r2SCAN+U run on Li3 Mn1 O6 Sb1 (C2), element: Li finished: binding energy of the most easily removed Li atom = 5.17 eV, potential vs. Li metal for removing the least tightly bound Li atom = 5.17 V, effective volume of the most weakly bound Li atom = -2.2 Å3, change in total magnetic moment of the cell on removing one Li atom = 1 Bohr magnetons